Within PBE0@PBE, a two-dimensional (2D) nanosheet of Cl4MgZn (C2/m, no. 12) (2 monolayers) is found to have a calculated band gap of 6.79 eV.

a (11-20)-oriented AsIMg2 surface (P3m1, no. 156) (film thickness 6.2 Å) was studied in HSE06@PBE, where its calculated band gap equals 1.49 eV.